Computed values

the gas-phase reaction [MoI5]2 → 2 MoI5 | ωB97M-V//PBE0-D3(BJ) (remark: not checked against measurements; spin-contaminated; a ground state's spin is unsure) | dissociation enthalpy at 298 K 41.4 kJ/mol | Gibbs energy of reaction at 298 K and 1 bar -18 kJ/mol | Gibbs energy of reaction at 500 K and 1 bar -63 kJ/mol | Gibbs energy of reaction at 700 K and 1 bar -109 kJ/mol
gas-phase reaction Cu2Cl2 → 2 CuCl | ωB97M-V//PBE0-D3(BJ) (remark: not checked against measurements) | dissociation enthalpy at 298 K 207.2 kJ/mol
gas-phase reaction [Rh(CO)4]2 → 2 Rh(CO)4 | ωB97M-V//PBE0-D3(BJ) (remark: not checked against measurements; unsure, as CCSD(T) disagrees; the dimer is a loose pair) | dissociation enthalpy at 298 K 156.7 kJ/mol | Gibbs energy of reaction at 298 K and 1 bar 98 kJ/mol | Gibbs energy of reaction at 500 K and 1 bar 54 kJ/mol | Gibbs energy of reaction at 700 K and 1 bar 12 kJ/mol
the gas-phase reaction [Ta(NMe2)5]2 → 2 Ta(NMe2)5 | PBE0-D3(BJ) (remark: not checked against measurements; the dimer is a loose pair) | dissociation enthalpy at 298 K 27.2 kJ/mol | reaction entropy at 298 K and 1 bar 187 J/(mol K)
gas-phase reaction Cu3Cl3 → 3 CuCl | r²SCAN-D4//PBE0-D3(BJ) (remark: not checked against measurements) | dissociation enthalpy at 298 K 599.7 kJ/mol
gas-phase reaction W2Cl10 → 2 WCl5 | RPBE//PBE0-D3(BJ) (remark: not checked against measurements; spin-orbit coupling is treated only roughly; a ground state's spin is unsure) | dissociation enthalpy at 298 K -17.1 kJ/mol
gas-phase reaction [GaMe2(OH)]2 → 2 GaMe2(OH) | ωB97M-V//PBE0-D3(BJ) (remark: not checked against measurements) | dissociation enthalpy at 298 K 176.4 kJ/mol | Gibbs energy of reaction at 298 K and 1 bar 114 kJ/mol | Gibbs energy of reaction at 500 K and 1 bar 71 kJ/mol | Gibbs energy of reaction at 700 K and 1 bar 29 kJ/mol
gas-phase reaction [WF5]2 → 2 WF5 | r²SCAN-D4//PBE0-D3(BJ) (remark: not checked against measurements; a ground state's spin is unsure) | dissociation enthalpy at 298 K 143.1 kJ/mol
gas-phase reaction [W(NMe2)5]2 → 2 W(NMe2)5 | r²SCAN-D4//PBE0-D3(BJ) (remark: not checked against measurements; a ground state's spin is unsure; the dimer is a loose pair) | dissociation enthalpy at 298 K 30.0 kJ/mol
the gas-phase reaction [TiI4]2 → 2 TiI4 | ωB97M-V//PBE0-D3(BJ) (remark: not checked against measurements; the dimer is a loose pair) | dissociation enthalpy at 298 K 20.8 kJ/mol | Gibbs energy of reaction at 298 K and 1 bar -29 kJ/mol | Gibbs energy of reaction at 500 K and 1 bar -68 kJ/mol | Gibbs energy of reaction at 700 K and 1 bar -107 kJ/mol
gas-phase reaction [CdF2]2 → 2 CdF2 | r²SCAN-D4//PBE0-D3(BJ) (remark: not checked against measurements) | dissociation enthalpy at 298 K 136.6 kJ/mol
gas-phase reaction [Zn(iBu)2]2 → 2 Zn(iBu)2 | ωB97M(2)//PBE0-D3(BJ) (remark: not checked against measurements; the dimer is a loose pair) | dissociation enthalpy at 298 K 21.2 kJ/mol